DFT results

4H-silicon carbide, Sc–O complex (Sc$_{\mathrm{Si}}$–O$_{\mathrm{C}}$), on the hexagonal site of C and the quasi-cubic site of Si, net spin 1 μB at charge 0 and 0 μB at charge -1
functional: HSE06
configuration-coordinate difference ΔQ between the q = 0 and q = -1 equilibrium geometries: 1.60 amu^½ Å
largest atom displacement on changing charge state, 0/-1: 0.25 Å

zinc-blende GaAs (F-43m), interstitial Ta, net spin 3 μB at charge +2 and 2 μB at charge +1
functional: r²SCAN
configuration-coordinate difference ΔQ between the q = +2 and q = +1 equilibrium geometries: 2.48 amu^½ Å
largest atom displacement on changing charge state, +2/+1: 0.09 Å